Simulation summary

Q: What does r²SCAN+rVV10 give for triclinic YGaI2Cl2 (P-1) (+2% biaxial strain in the (001) plane, other dimensions held)?
A: The calculated bandgap is 2.1 eV.

Task: estimate the MN12-SX result for rhombohedral ordered InP0.8Sb0.2 (R3m).
Answer: calculated bandgap 0.0 eV